Calculated properties

Crystal; Symmetry; System; Theory; Remark; Result; experimental value
3C-carborundum; F4̄3m; strained +3.6% in shear between [001] and [110]; r2SCAN; -; "hole effective mass (harmonic mean over directions) 0.500 m_e; strain energy Es 10.91 meV atom⁻¹; shear stress 9.393 GPa"; unstrained SiC (3C, F-43m): hole mass 0.45 m_e
LaLuAl₂O₆; P4/mmm; -; PBE; doubtful; hole effective mass (harmonic mean over directions) 0.881 m_e; -
Cu₄PbP₁₀; R3m; -; PBEsol; doubtful: the gap is so narrow that the bands may be inverted; hole effective mass (harmonic mean over directions) 0.372 m_e; -
SrPbTi₂O₆; Pmm2; strained +1.5% in shear between [001] and [100]; PBEsol; doubtful: two programs disagree under PBEsol; hole effective mass (harmonic mean over directions) 0.965 m_e; -
orthorhombic silicon(IV) selenide; -; under biaxial strain of -1.5% in the (001) plane; r2SCAN+rVV10; -; "hole effective mass (harmonic mean over directions) 1.178 m_e; strain energy Es 1.460 meV atom⁻¹; mean in-plane normal stress in the tension-positive convention -0.458 GPa"; -
LaInTe3; P3m1; -; LDA+SOC; -; hole effective mass (harmonic mean over directions) 0.456 m_e; -
trizinc diphosphide; Ia3̄; -; PBEsol; doubtful: the gap is so narrow that the bands may be inverted; hole effective mass (harmonic mean over directions) 0.203 m_e; -
InGaAl₂N₄; Pm; biaxially strained by +2% in the (001) plane, cell otherwise fixed; PBE; -; "hole effective mass (harmonic mean over directions) 0.510 m_e; strain energy Es 11.21 meV atom⁻¹; mean in-plane normal stress in the tension-positive convention 7.247 GPa"; -
BaCdAsF; P4/nmm; +3% [001] uniaxial strain; r2SCAN; -; "hole effective mass (harmonic mean over directions) 0.419 m_e; strain energy Es 4.402 meV atom⁻¹; uniaxial normal stress (compression negative) 1.514 GPa"; -
Cs₂ZnSeSO₆; R3̄m; under biaxial strain of -0.5% in the (0001) plane; PBEsol; doubtful; hole effective mass (harmonic mean over directions) 6.648 m_e; -
tellurium(II) bromide; P4₂/mnm; under 2 GPa; r2SCAN+D4; -; hole effective mass (harmonic mean over directions) 0.508 m_e; -
MgZnTe2; P-4m2; +2.4% biaxial strain in the (110) plane, other dimensions held; PBE+D3(BJ); -; hole effective mass (harmonic mean over directions) 0.271 m_e; -
AlB₃N₄; Pmm2; under 3 GPa; vdW-DF-C09; doubtful; hole effective mass (harmonic mean over directions) 1.173 m_e; -
SrAl₂PbO₆; I4̄2m; lattice parameters set to SrAl₂TiO₆ values; PBEsol; doubtful: the gap is so narrow that the bands may be inverted; hole effective mass (harmonic mean over directions) 1.333 m_e; -
scandium orthoaluminate; R3̄; -; WC; -; hole effective mass (harmonic mean over directions) 1.978 m_e; -
GaInN2; R-3m; -; PBEsol; doubtful; hole effective mass (harmonic mean over directions) 0.588 m_e; -
gray selenium (Se); -; -0.75% [112̄0] uniaxial strain; PBE+D3(BJ); -; "hole effective mass (harmonic mean over directions) 0.233 m_e; strain energy Es 0.120 meV atom⁻¹; uniaxial normal stress (compression negative) -0.173 GPa"; unstrained Se (trigonal, P3121): hole mass 1.4 m_e (density-of-states)
NaReO4; I41/a; +3.6% biaxial strain in the (001) plane, other dimensions held; WC; doubtful; hole effective mass (harmonic mean over directions) 3.640 m_e; -
potassium aluminium molybdate; P3̄m1; under biaxial strain of +2.4% in the (0001) plane; PBE; doubtful; hole effective mass (harmonic mean over directions) 3.042 m_e; -
CaZrO3; I4/mcm; -; PBE; doubtful; hole effective mass (harmonic mean over directions) 0.853 m_e; -
TiO2; P6222; +2% biaxial strain in the (10-10) plane, other dimensions held; PBE; doubtful; hole effective mass (harmonic mean over directions) 1.745 m_e; unstrained TiO2 (anatase, I41/amd): hole mass 0.8 m_e
GeSb₂S₂Te₂; R3m; under biaxial strain of +2% in the (0001) plane; rVV10; -; "hole effective mass (harmonic mean over directions) 0.408 m_e; strain energy Es 5.538 meV atom⁻¹; mean in-plane normal stress in the tension-positive convention 1.538 GPa"; -
NaLiTa2O4; P-3m1; -; LDA; -; hole effective mass (harmonic mean over directions) 0.675 m_e; -
orthorhombic La₂TiO₅; -; biaxially strained by +2% in the (001) plane, cell otherwise fixed; r2SCAN; -; hole effective mass (harmonic mean over directions) 2.756 m_e; -